Simulation summary

Ru(MeCp)2 adsorbed on Ru(0001)
functional: r2SCAN+rVV10//rev-vdW-DF2
remark: the same calculation in rev-vdW-DF2 missed its lab check
adsorption energy (negative if bound): -1.64 eV
formation energy (against Ru(s), CH4(g) and H2(g)): 12.80 eV

WF6 on the α-cristobalite SiO2(101) facet with 4.9 F atoms per nm², molecular adsorption, coverage 0.61 nm⁻²
functional: r2SCAN+rVV10
remark: not checked against measurements
adsorption energy (negative if bound): -0.33 eV